Simulation summary

Task: estimate the LAK on r2SCAN+rVV10 geometries result for substitutionally As-doped HfS₂ (P-3m1, 1.04% of S sites, 3.1×10²⁰ cm⁻³) (bulk layered compound, periodic impurities in the neutral charge state, lattice vectors from r2SCAN+rVV10 before doping, SOC off) (remark: not checked against measurements; the valence band edge is ill-defined).
Answer: calculated centroid of the lowest minority-spin in-gap impurity band above the VBM 0.13 eV, calculated lower band edge of the lowest impurity band in the minority-spin channel inside the gap, above the valence-band top 0.03 eV, calculated upper edge of the lowest impurity band for minority spin in the forbidden gap relative to the valence-band top 0.24 eV, occupancy f of the lowest minority-spin impurity band (IB) in the gap 100 %, localization on As of the lowest minority-spin impurity band in the gap 28 % and site-projected weight on the neighbors of As (lowest in-gap impurity band, minority spin) 17 %